tungsten digermanide (#71), Hf substituting for W, under +0.8% of biaxial strain in the (100) plane, 1 in 9 / r²SCAN / density of electronic states g(E) within roughly 0.4 eV on either side of the Fermi level: 0.282 states/eV per atom
CaHfO2F2 (#160), (11-20) slab, 5.5 Å film / GGA-PBEsol / ionization potential: 7.21 eV